Within r²SCAN, PbRu3O8 (C2/m) (-2% uniaxial strain along [001]) is found to have a density of states within about 0.4 eV of the Fermi level of 0.546 states/eV per atom.